Simulation summary

| formula | symmetry | method | surface formation energy [J m-2] |
|---|---|---|---|
| Mn2 Os3 Si1 (001) surface | I4/mmm, No. 139 | r2SCAN | 3.1 |